## amorphous InGaZnO4 of low density (5.24 g/cm³), Zn atom (bonded to 3 O at 1.86 to 1.91 Å), defect-free, quenched sample 8
HSE06 on r²SCAN geometries results
remark: such values missed their lab check; a learned potential made the glass
⁶⁷Zn C_Q: 54.7 MHz